Computed values

compound & case & functional & remark & result \\
\hline
amorphous Si3N4 film surface with NH2 and NH site densities of 4.3 and 4.3 nm⁻², respectively & reaction [C2H3O2]* + Ru(EtCp)(NC4H4) → EtCp* + [C2H3O2]Ru(NC4H4) (Ru(EtCp)(NC4H4) = (ethylcyclopentadienyl)(pyrrolyl)ruthenium) at a full inhibitor layer of acetic acid (bound by AcOH + NH2* → C2H3O2* + NH3; 4.3 per nm²), surface cell area 1.16 nm², p = 10 Pa & transition-state theory on rev-vdW-DF2//r2SCAN+rVV10 & not checked against measurements; from a constrained structure, not a true saddle; its edge-sharing tetrahedra may be unusually reactive; one patch of a glass that a learned potential made; the slab has a lower form; with estimated vibrations & decadic logarithm of the rate coefficient in s⁻¹ for reaction out of the adsorbed state at 250 °C -40.0 \\
pristine W(110) & reaction Mo(NtBu)2(NMe2)2 → Mo(NtBu)(NMe2)2* + NtBu* (Mo(NtBu)2(NMe2)2 = bis(tert-butylimido)bis(dimethylamido)molybdenum) at a full inhibitor layer of acetic acid (bound by AcOH → C2H3O2* + ½ H2; 7.4 per nm²), less one molecule per cell,, surface cell area 1.48 nm², p = 10 Pa & transition-state theory on optB88-vdW//r2SCAN+rVV10 & not checked against measurements; a surface atom is drawn up, over an unknown barrier; from a constrained structure, not a true saddle; the inhibitors move aside, over an unknown barrier; with estimated vibrations & decadic logarithm of the rate coefficient in s⁻¹ for reaction out of the adsorbed state at 250 °C -70.7 \\
Co native oxide surface model: wurtzite CoO(0001), 5.7 OH/nm², all bridging & reaction O-H* + Ru(EtCp)2 → O-Ru(EtCp)* + EtCpH (Ru(EtCp)2 = bis(ethylcyclopentadienyl)ruthenium) at a full inhibitor layer of butanethiol (bound by BuSH + OH* → C4H9S* + H2O; 5.7 per nm²), less one molecule per cell,, surface cell area 1.40 nm², p = 10 Pa & transition-state theory on HSE06-D3(BJ)//r2SCAN+rVV10 & not checked against measurements; a structure isn't fully relaxed; from a constrained structure, not a true saddle; with estimated vibrations & decadic logarithm of the rate coefficient in s⁻¹ for reaction out of the adsorbed state at 250 °C -52.5 \\
a-SiO2 slab with 4.1 surface OH per nm² & reaction [C2F3O2]* + HfCl4 → Cl* + [C2F3O2]HfCl3 at a full inhibitor layer of CF3COOH (bound by CF3COOH + OH* → C2O2F3* + H2O; 3.4 per nm²), less one molecule per cell,, surface cell area 1.45 nm², p = 10 Pa & transition-state theory on rev-vdW-DF2//r2SCAN+rVV10 & not checked against measurements; one patch of a glass that a learned potential made; the slab has a lower form; with estimated vibrations & decadic logarithm of the rate coefficient in s⁻¹ for reaction out of the adsorbed state at 250 °C 1.7 \\
a-HfO2 slab with 6.7 surface OH per nm² & reaction RuCp2 → Ru(C5H5)* + C5H5* (RuCp2 = bis(cyclopentadienyl)ruthenium), surface cell area 1.19 nm², p = 10 Pa & transition-state theory on HSE06-D3(BJ)//r2SCAN+rVV10 & r2SCAN+rVV10 missed its lab check on sticking probabilities; a higher saddle may lie on the way; a lower path may exist; crowded by its periodic images; one patch of a glass that a learned potential made; the saddle covers only part of the step; the saddle may be that of another motion; with estimated vibrations & decadic logarithm of the rate coefficient in s⁻¹ for reaction out of the adsorbed state at 250 °C -14.7 \\
pristine Ru(0001) & reaction [C5H14NSi]* + HfCp(NMe2)3 → NMe2* + [C5H14NSi]Hf(C5H5)(NMe2)2* (HfCp(NMe2)3 = (cyclopentadienyl)tris(dimethylamido)hafnium) at a full inhibitor layer of (dimethylamino)trimethylsilane (bound by SiMe3(NMe2) → SiC5H14N* + ½ H2; 1.9 per nm²), surface cell area 1.57 nm², p = 10 Pa & transition-state theory on optB88-vdW//r2SCAN+rVV10 & not checked against measurements; from a constrained structure, not a true saddle; with estimated vibrations & decadic logarithm of the rate coefficient in s⁻¹ for reaction out of the adsorbed state at 250 °C -17.0 \\
pristine (100) surface of TiN & reaction [C5H4N]* + Ru(tmm)(CO)3 → [C5H4N]Ru(tmm)(CO)2* + CO (Ru(tmm)(CO)3 = tricarbonyl(trimethylenemethane)ruthenium) at a full inhibitor layer of pyridine (bound by pyridine → C5H4N* + ½ H2; 4.5 per nm²), surface cell area 1.78 nm², p = 10 Pa & transition-state theory on optB88-vdW//r2SCAN+rVV10 & not checked against measurements; from a constrained structure, not a true saddle; its electronic state is in doubt; with estimated vibrations & decadic logarithm of the rate coefficient in s⁻¹ for reaction out of the adsorbed state at 250 °C -53.8 \\
a-Al2O3 slab with 7.2 surface OH per nm² & reaction O-H* + Mo(PhEt)2 → O-Mo(PhEt)(PhEt·H)* (Mo(PhEt)2 = bis(ethylbenzene)molybdenum) at a full inhibitor layer of acetic acid (bound by AcOH + OH* → C2H3O2* + H2O; 5.4 per nm²), surface cell area 1.11 nm², p = 10 Pa & transition-state theory on rev-vdW-DF2//r2SCAN+rVV10 & not checked against measurements; an unconfirmed saddle; one patch of a glass that a learned potential made; the reference layer relaxed to a lower form; the slab has a lower form; with estimated vibrations & decadic logarithm of the rate coefficient in s⁻¹ for reaction out of the adsorbed state at 250 °C -33.0 \\
Si(110) surface with each topmost Si atom capped by one hydrogen atom & reaction Si-H* + PCl3 → Si-PCl2* + HCl, surface cell area 1.25 nm², p = 10 Pa & transition-state theory on rev-vdW-DF2//r2SCAN+rVV10 & this method missed its lab check on sticking probabilities; with estimated vibrations & decadic logarithm of the rate coefficient in s⁻¹ for reaction out of the adsorbed state at 250 °C -4.2 \\
a-WO3 surface (4.1 OH nm⁻²) representing the native oxide of tungsten & reaction HfCp2Me2 → Hf(C5H5)2Me* + Me* (HfCp2Me2 = bis(cyclopentadienyl)dimethylhafnium), surface cell area 1.46 nm², p = 10 Pa & transition-state theory on optB88-vdW//r2SCAN+rVV10 & r2SCAN+rVV10 missed its lab check on sticking probabilities; one patch of a glass that a learned potential made; with estimated vibrations & decadic logarithm of the rate coefficient in s⁻¹ for reaction out of the adsorbed state at 250 °C 6.2 \\
amorphous Si2N2O surface terminated with 1.7 NH2, 3.4 OH and 3.4 NH groups per nm² & reaction O-H* + GeCl4 → O-GeCl3* + HCl, surface cell area 1.18 nm², p = 10 Pa & transition-state theory on HSE06-D3(BJ)//r2SCAN+rVV10 & r2SCAN+rVV10 missed its lab check on sticking probabilities; includes a surface proton's move; its edge-sharing tetrahedra may be unusually reactive; one patch of a glass that a learned potential made; the slab has a lower form; with estimated vibrations & decadic logarithm of the rate coefficient in s⁻¹ for reaction out of the adsorbed state at 250 °C 5.2 \\
hydroxylated monoclinic ZrO2(-111), with 4.5 bridging OH per nm² & reaction RuCp2 → Ru(C5H5)* + C5H5* (RuCp2 = bis(cyclopentadienyl)ruthenium), 1.33 nm² cell, gas at 10 Pa & transition-state theory on HSE06-D3(BJ)//r2SCAN+rVV10 & r2SCAN+rVV10 missed its lab check on sticking probabilities; the saddle may be that of another motion; with estimated vibrations & decadic logarithm of the rate coefficient in s⁻¹ for reaction out of the adsorbed state at 250 °C -8.4 \\
a-Ta2O5 slab with 4.7 surface OH per nm² & reaction O-H* + MoO2Br2 → O-MoOBr2(OH)*, surface cell area 1.27 nm², p = 10 Pa & transition-state theory on optB88-vdW//r2SCAN+rVV10 & r2SCAN+rVV10 missed its lab check on sticking probabilities; a higher saddle may lie on the way; includes a surface proton's move; one patch of a glass that a learned potential made; other bonds change too; the slab has a lower form; with estimated vibrations & decadic logarithm of the rate coefficient in s⁻¹ for reaction out of the adsorbed state at 250 °C 11.6 \\
amorphous TiO2 with 4.1 OH per nm² & reaction O-[C4H12NSi]* + TiCl4 → O-TiCl3* + [C4H12NSi]Cl* at a full inhibitor layer of bis(dimethylamino)dimethylsilane (bound by SiMe2(NMe2)2 + H* → SiC4H12N* + C2H7N; 2.0 per nm²), less one molecule per cell,, 1.46 nm² cell, gas at 10 Pa & transition-state theory on optB88-vdW//r2SCAN+rVV10 & not checked against measurements; one patch of a glass that a learned potential made; with estimated vibrations & decadic logarithm of the rate coefficient in s⁻¹ for reaction out of the adsorbed state at 250 °C 3.1 \\
pristine Mo(110) & reaction Mo-[C3H7Si]* + MoO2Cl2 → Mo-MoOCl2(O[C3H7Si])* at a full inhibitor layer of trichloro(propyl)silane (bound by Si(nPr)Cl3 → SiC3H7* + 3 Cl*; 2.0 per nm²), surface cell area 1.54 nm², p = 10 Pa & transition-state theory on rev-vdW-DF2//r2SCAN+rVV10 & not checked against measurements; from a constrained structure, not a true saddle; the top may be a constrained point on the way into the layer; with estimated vibrations & decadic logarithm of the rate coefficient in s⁻¹ for reaction out of the adsorbed state at 400 °C 10.8 \\
Cu2O(100) with 5.6×10¹⁴ cm⁻² bridging OH (copper native oxide model) & reaction O-H* + Ru(tmm)(CO)3 → O-Ru(CO)3(tmm·H)* (Ru(tmm)(CO)3 = tricarbonyl(trimethylenemethane)ruthenium) at a full inhibitor layer of 3-hexyne (bound by hexyne + H* → C6H11*; 2.8 per nm²), surface cell area 1.43 nm², p = 10 Pa & transition-state theory on rev-vdW-DF2//r2SCAN+rVV10 & not checked against measurements; with estimated vibrations & decadic logarithm of the rate coefficient in s⁻¹ for reaction out of the adsorbed state at 250 °C -16.4 \\